First-principles data

Within r²SCAN+SOC, U2MoWN8 [#139] is found to have an energy of formation of -0.55 eV per atom.